Simulation summary

r²SCAN on HSE06 geometries predicts that a Vac_O-Vac_Ti pair in rutile TiO₂ (charge -1, spin 1/2, about C1 symmetry, nucleus: Ti with 6 O at 1.84 to 2.15 Å, 3.23 Å from the atom with the most spin) (remark: this charge is never the stable one; in a test radical the isotropic part was over 25% off the all-electron value) has a ⁴⁷Ti isotropic hyperfine coupling constant of 1.00 MHz and an A_dip(⁴⁷Ti) (A∥ = A_iso + 2A_dip) of -0.14 MHz.